Task: estimate the DFT (PBE) result for tetragonal In3Ga2P5 (I-4m2).
Answer: incompressibility 65 GPa

Task: estimate the DFT-LDA result for a (010)-oriented monoclinic CoNi2Al3 surface (P2_1/m) (thickness t = 8.0 Å) (remark: doubtful: it includes the strain energy of another functional's geometry).
Answer: surface formation energy 2.10 J/m²

Q: What does DFT-LDA give for a (100)-oriented tetragonal CaFe2PAs surface (I4mm) (thickness t = 3.8 Å) (remark: doubtful)?
A: The average nearest-neighbor distance is 2.298 angstrom, the film thickness t from the outermost nuclear positions is 2.611 angstrom and the shortest interatomic distance is 2.141 angstrom.

Q: What does DFT (PBEsol) give for trigonal TaWC (P3m1)?
A: The V/N is 12.9 Å3/atom.

Task: estimate the DFT (PBEsol) result for a neutral Cu-on-Si antisite in ThCu2Si2 (I4/mmm) (25-atom cell, from the pure elements).
Answer: E_f 0.83 eV

Q: What does DFT (PBEsol) give for a Ge atom occupying an Al lattice site in hexagonal AlCu (P-6m2) (1 out of 18) (remark: doubtful: it includes the strain energy of another functional's geometry)?
A: The substitutional energy is 0.80 eV.

Task: estimate the PET-OMat-S (machine-learned potential) result for a neutral N vacancy (site 4 of 4) in Sc5InN6 (Cmmm) (24-atom cell, from the pure elements).
Answer: E_f 1.90 eV

Task: estimate the DFT (PBEsol) result for a (001)-oriented B20 RuGe surface (thickness t = 4.8 Å).
Answer: average nearest-neighbor distance 2.391 angstrom, film thickness t from the outermost nuclear positions 3.077 angstrom and shortest interatomic distance 2.390 angstrom

Task: estimate the DFT (PBEsol) result for monoclinic Sn2SeTe (C2/m).
Answer: lattice constant a 14.38 angstrom, unit-cell parameter b 4.322 angstrom, c-axis lattice parameter 7.418 angstrom, ρ_calc 6.487 g/cm3, average nearest-neighbor distance 3.015 angstrom and conventional unit cell angle β 99.55 degrees

Task: estimate the PW91 result for rhombohedral MgZnHf2O6 (R3) (remark: doubtful: it includes the strain energy of another functional's geometry).
Answer: ΔEf -2.92 eV/atom

Task: estimate the WC result for the (110) surface of chalcopyrite ZnSnAs2 (I-42d) (4.1 Å film) (remark: doubtful: it includes the strain energy of another functional's geometry).
Answer: surface formation energy 0.55 J/m²

Task: estimate the DFT (PBE) result for the neutral N vacancy (site 8 of 8) in monoclinic SnGe2Si3N8 (Pm) (calculated in a cell of 28 atoms) (remark: doubtful).
Answer: M_tot per cell 0.458 μ_B and largest on-site spin moment 0.095 μ_B

Task: estimate the DFT (PBEsol) result for neutral antisite Pd on the S sublattice in tetragonal Pd4S (P-42_1c) (40-site supercell, μ_Pd at the Pd-rich limit).
Answer: E_f 2.10 eV

Q: What does DFT (PBEsol) give for C substituting for N in LaN3O6 (R3m) (6.67% C)?
A: The calculated widest DOS gap near the Fermi level EF is 2.007 eV and the calculated highest occupied to lowest unoccupied eigenvalue gap is 0.000 eV.

Q: What does DFT-LDA give for a (10-10)-oriented epsilon-TiO surface (thickness t = 7.1 Å)?
A: The surface formation energy is 2.37 J/m².

Q: What does DFT (PBE) give for a neutral Li vacancy in ferroelectric LiTaO3 (R3c) (40-atom cell)?
A: The M_tot per cell is 0.999 μ_B and the largest on-site spin moment is 0.107 μ_B.